Calculations on a neutral Nb vacancy in AlNbO4 (Pnc2) (48-atom cell) with PBEsol yield a net μ_spin per cell of 5 Bohr magnetons and a maximum local spin moment of 0.938 Bohr magnetons.

Calculations on Hf substituting for Zr in ZrTi3N4 (Pm-3m) (1 in 4) with r2SCAN yield a lattice constant a of 4.344 Å, a mean dopant–neighbour distance over the 6 closest atoms of 2.151 Å and a relative variation of the volume per atom of -0.379 %.